First-principles data

Calculations on a Sr-site vacancy in antiferrodistortive strontium titanium trioxide (charge -1, spin 1/2, about C1 symmetry, nucleus: Sr with 12 O at 2.62 to 2.87 Å, 2.72 Å from the atom with the most spin) with PBEsol on HSE06 geometries (remark: this charge is never the stable one; some of the distortion may be the host's own; the isotropic part lacks core polarization) yield an a_iso(⁸⁷Sr) of 1.47 MHz and an axial hyperfine constant b(⁸⁷Sr) (with A∥ = a + 2b) of 0.01 MHz.